* ordered LaIn₀.₅Al₀.₅ in #44: DFT (r2SCAN) intensity reflection coefficient at 450 nm 62 %, intensity reflection coefficient at 550 nm 62 %, intensity reflection coefficient at 633 nm 62 %, intensity reflection coefficient at 650 nm 62 %